SnTe8TiZr2 (P2/m)
functional: r²SCAN+D3(BJ)
near-Fermi-level density of states (DOS, window half-width ≈ 0.4 eV): 0.376 states/eV per atom

GeMn3 (Pm-3m)
functional: HISS
near-Fermi-level density of states (DOS, window half-width ≈ 0.4 eV): 0.490 states/eV per atom
spin polarisation in the vicinity of the Fermi level: -27.53 %
maximum spin magnetic moment on a single atom: 3.484 μ_B
observed: GeMn3 (D0_19, P63/mmc): ordered moment 2.4 μB (for Mn, 77 K, composition Mn3.4Ge)

hexagonal Pt2Si, Al substitutional on Pt (11-fold site), 8.33% Al substitution
functional: DFT-PBEsol
near-Fermi-level density of states (DOS, window half-width ≈ 0.4 eV): 0.216 states/eV per atom

SrPt3Ga2 (P6/mmm), neutral Sr vacancy, 36-atom cell
functional: DFT-r2SCAN
near-Fermi-level density of states (DOS, window half-width ≈ 0.4 eV): 0.296 states/eV per atom

Bi3Y4 (I-43d), Cd substitutional on Bi, 1 out of 12
functional: DFT-r2SCAN
near-Fermi-level density of states (DOS, window half-width ≈ 0.4 eV): 0.896 states/eV per atom

C7Hf2Nb2Ti3 (R-3m), Zr substitutional on Hf, 16.7% Zr substitution
functional: DFT-PBEsol
near-Fermi-level density of states (DOS, window half-width ≈ 0.4 eV): 0.230 states/eV per atom

Al2C5Hf2Si2 (R3m)
functional: mBEEF
near-Fermi-level density of states (DOS, window half-width ≈ 0.4 eV): 0.136 states/eV per atom

Cu8Mg3Zr (P3m1), Zn substitutional on Cu (site 1 of 4), 1 out of 24
functional: DFT (LDA)
near-Fermi-level density of states (DOS, window half-width ≈ 0.4 eV): 0.423 states/eV per atom

NiAs-type AlP (P63/mmc), Ru substitutional on Al, 1 out of 18
functional: MS1
near-Fermi-level density of states (DOS, window half-width ≈ 0.4 eV): 0.182 states/eV per atom

GeIrPd (P4/nmm)
functional: DFT-PBEsol
near-Fermi-level density of states (DOS, window half-width ≈ 0.4 eV): 0.716 states/eV per atom

CoNi4Pt3 (P4/mmm), Mn substitutional on Pt (site 2 of 2), 8.33% Mn substitution
functional: DFT-r2SCAN
near-Fermi-level density of states (DOS, window half-width ≈ 0.4 eV): 0.929 states/eV per atom
spin polarisation in the vicinity of the Fermi level: -61.00 %
maximum spin magnetic moment on a single atom: 3.986 μ_B

Nb2AlC MAX phase (P63/mmc), Pd substituting for Nb, 1 in 16
functional: DFT-HSE06
near-Fermi-level density of states (DOS, window half-width ≈ 0.4 eV): 0.300 states/eV per atom

AlCuMoNi (P4mm), Ag substitutional on Cu, 12.5% Ag substitution
functional: DFT (LDA)
near-Fermi-level density of states (DOS, window half-width ≈ 0.4 eV): 0.560 states/eV per atom

Ba2CaMg3 (P4/mmm)
functional: DFT-HSE06
near-Fermi-level density of states (DOS, window half-width ≈ 0.4 eV): 0.797 states/eV per atom

Ca4LaTe8Y3 (R-3m), Se substitutional on Te (next to 3 Ca, 1 La and 2 Y), 1 out of 16
functional: BEEF-vdW
near-Fermi-level density of states (DOS, window half-width ≈ 0.4 eV): 0.504 states/eV per atom

LaMg8Zn4 (C2/m)
functional: r²SCAN+SOC
near-Fermi-level density of states (DOS, window half-width ≈ 0.4 eV): 0.335 states/eV per atom

In3Te4 (R-3m)
functional: rVV10
near-Fermi-level density of states (DOS, window half-width ≈ 0.4 eV): 0.331 states/eV per atom

AgHfZr (P4/nmm), neutral interstitial O, 24-atom simulation cell
functional: WC
near-Fermi-level density of states (DOS, window half-width ≈ 0.4 eV): 0.800 states/eV per atom

InLaSc (P4/nmm), Cd substitutional on In, 1 out of 8
functional: SOGGA
near-Fermi-level density of states (DOS, window half-width ≈ 0.4 eV): 1.248 states/eV per atom

rock-salt NbC (Fm-3m), Se substituting for C, 1 in 16
functional: OFR2
near-Fermi-level density of states (DOS, window half-width ≈ 0.4 eV): 0.338 states/eV per atom

Y2Pt3ZnCd2 (Cm)
functional: DFT-r2SCAN
near-Fermi-level density of states (DOS, window half-width ≈ 0.4 eV): 0.434 states/eV per atom

Ba2Ge2RhRu (P-4m2), neutral Ge antisite on the Rh site, 24-atom simulation cell
functional: vdW-DF2
near-Fermi-level density of states (DOS, window half-width ≈ 0.4 eV): 0.690 states/eV per atom

Hf4InN3 (P63/mmc), O substituting for N (site 2 of 2), 1 in 18
functional: r²SCAN+D3(BJ)-ATM
near-Fermi-level density of states (DOS, window half-width ≈ 0.4 eV): 0.271 states/eV per atom

ordered PtSe1.5Te0.5 (C2/m), Sb substitutional on Pt (next to 5 Se and 1 Te), 1 out of 12
functional: optB88-vdW
near-Fermi-level density of states (DOS, window half-width ≈ 0.4 eV): 0.296 states/eV per atom